Formula	System	Theory	Remark	E(adsorbed products) − E(separated reactants) [eV]	ΔE_r for non-interacting reactants going to non-interacting products [eV]
OH-terminated amorphous SiO2 (4.1 OH nm⁻²)	reaction O-[C3H9Si]* + Hf(MeCp)2Me2 → O-Hf(MeCp)2Me* + [C3H9Si]Me (Hf(MeCp)2Me2 = dimethylbis(methylcyclopentadienyl)hafnium) at a full inhibitor layer of (dimethylamino)trimethylsilane (bound by SiMe3(NMe2) + H* → SiC3H9* + C2H7N; 2.8 per nm²), less one molecule per cell,, lateral cell area: 1.45 nm²	r2SCAN+rVV10	not checked against measurements; one patch of a glass that a learned potential made; the slab has a lower form	-1.37	-0.91